We ran r2SCAN meta-GGA on P substituting for O (site 2 of 3) in SrTa4O11 (space group P6322) (1 in 22) and found that its substitutional energy is 6.96 eV. We ran HSE06 hybrid DFT on CaRh3Ge2 (space group P6/mmm) (remark: doubtful) and found that its average DOS within approximately ±0.4 eV of the Fermi level is 0.301 states/eV per atom. We ran r2SCAN meta-GGA on Ge substituting for Zn in ZnN6 (space group P1) (1 in 4) (remark: doubtful: a label or description may not fit the structure that was computed) and found that its average distance from the dopant site to its 4 nearest neighbors is 2.237 Å. We ran HSE06 hybrid DFT on the (11-20) surface of PtGdP (space group P-6m2) (6.2 Å film) (remark: doubtful: it includes the strain energy of another functional's geometry) and found that its γ_surf is 1.48 J/m². When a Nb-for-Zr substitution in Rh2ZrHf3 (space group P4mm) (1 in 4) is calculated with r2SCAN meta-GGA, the substitutional energy is 0.36 eV. When a neutral Mg vacancy (next to 2 Al and 10 Mg) in AlCuMg14 (space group P-6m2) (48-atom cell) is calculated with r2SCAN meta-GGA, the average outward relaxation of the first-neighbor shell around the defect is -0.037 Å and the maximum atomic displacement in the host lattice is 0.111 Å. When the (110) surface of CuCo2Nb (space group Fm-3m) (4.1 Å film) is calculated with DFT (PBEsol), the average DOS within approximately ±0.2 eV of the Fermi level is 1.059 states/eV per atom. We ran GW (G₀W₀@r²SCAN) on AgLiCdSiSe2S2 (space group P1) and found that its calculated band gap is 2.63 eV. When the (110) surface of CsPSSe2 (space group Immm) (5.7 Å film) is calculated with HISS, the calculated minimum direct band gap is 3.155 eV. We ran OFR2 on Rh3Mg3Ge (space group R-3m) and found that its average DOS within approximately ±0.4 eV of the Fermi level is 0.224 states/eV per atom. When the (010) surface of TlRbCsSb (space group Imm2) (12.4 Å film) is calculated with r2SCAN meta-GGA, the electron affinity (EA) is 1.47 eV. We ran rVV10 on the (10-10) surface of Al3PtCo2Zr3 (space group P-62m) (12.0 Å film) and found that its average DOS within approximately ±0.2 eV of the Fermi level is 0.784 states/eV per atom. We ran GAM on the (010) surface of HgCuSI (space group Pna21) (4.2 Å film) and found that its E_vac − E_VBM is 5.47 eV. When RuMgO3 (space group P6322) is calculated with DFT (PBEsol), the formation energy is -1.61 eV/atom. When a Ge-for-Pt substitution in AlCuPt2 (space group P4/mmm) (1 in 16) is calculated with r²SCAN+SOC (remark: doubtful: it includes the strain energy of another functional's geometry), the substitutional energy is 2.10 eV. We ran DFT-LDA on the (10-11) surface of AuPd2Si4 (space group R-3m) (10.0 Å film) and found that its calculated band gap is 0.00 eV.